Compound; Space group; Method; Remark; Enthalpy of formation [eV per atom]; observed
B20 CoGe; P213; GGA-PBEsol; -; -0.30; -
TaTiSiGe; Pmm2; GGA-PBEsol; -; -0.41; -
In3PAs2; P63mc; revPBE; doubtful: it includes the strain energy of another functional's geometry; -0.24; -
TaMo; R-3m; GGA-PBEsol; -; -0.12; -
K2Na3NiO4; Pmn21; PBE+U; -; -1.40; -
GeHf3C3Sn; R3m; TPSS; doubtful: it includes the strain energy of another functional's geometry; 0.03; -
La2AuGe3Si3; Amm2; GGA-PBEsol; -; -0.45; -
VNCl; Cmmm; PET-OMat-S (machine-learned potential); -; -0.66; -
Ru8GeSi7; R3; MACE-MPA-0 (machine-learned potential); -; -0.61; -
GeTi2O6; C2; GGA-PBE; -; -2.49; -
Au2GeS3; Fdd2; PET-OMat-S (machine-learned potential); -; -0.10; -
CrTiWN3; P-3m1; LAK; doubtful: it includes the strain energy of another functional's geometry; -0.70; -
HfSnSi2O8; Pm; GGA-PBEsol; -; -2.62; -
GeBi2In2Te7; P-3m1; rev-vdW-DF2; -; -0.21; -
ScInN2; Pna21; WC; doubtful: it includes the strain energy of another functional's geometry; -1.07; -
hP12-WB2; -; r2SCAN meta-GGA; -; -0.32; -
Mn2SeTe; P4mm; DFT-LDA; -; -0.12; -
MoAg; Cmmm; r2SCAN meta-GGA; doubtful: it includes the strain energy of another functional's geometry; 0.54; -
V3SbO6; R3; PBE+U; -; -2.19; -
cubic ZrO2; -; GGA-PBE; -; -3.38; ZrO2 (monoclinic, P21/c): formation enthalpy = -262.3 kcal/mol (298 K)
KScTi2O6; Pmm2; DFT-LDA; -; -3.36; -
TaW4N5; P-6m2; GGA-PBEsol; -; -0.50; -
LiYCrO4; P21/c; PBE+U; -; -2.81; -
GeSb2Se2Te2; I-4m2; GGA-PBE; -; -0.06; -
NiV3O6F2; Amm2; PBE+U; -; -2.40; -
Ag3Cl2Br; I4/mmm; GGA-PBEsol; -; -0.41; -
Fe2Tl; Cmmm; GGA-PBE; "not the ground state; doubtful: it includes the strain energy of another functional's geometry"; 0.64; -
Ti7Cr2Ni9; P-3; GGA-PBE; -; -0.28; -
B3N2As; P63/mmc; rVV10; -; 0.45; -
Hf2TiN2O; I4/mmm; GGA-PBEsol; -; -2.12; -
Zr2FePt3; R-3m; GGA-PBE; doubtful: it includes the strain energy of another functional's geometry; -0.70; -
Ba2LaAg3O7; Pmmm; vdW-DF2; -; -1.96; -